First-principles data

At the r2SCAN meta-GGA level, Cd2HgSeTe2 (Imm2) shows a lattice constant a of 4.561 Å, a lattice constant b of 4.561 Å, a lattice constant c of 19.18 Å, a density of 6.324 g/cm³, a mean distance to the nearest neighbour of 2.762 Å and a mean distance from Se to its 4 nearest neighbours of 2.705 Å.